Calculated properties

When cubic Laves phase NaPt2 (111) is calculated with r2SCAN+rVV10, the vacuum work function is 3.44 eV.
When the (10-14) surface of LaPtP [P63/mmc] is calculated with r2SCAN, the vacuum work function is 3.32 eV.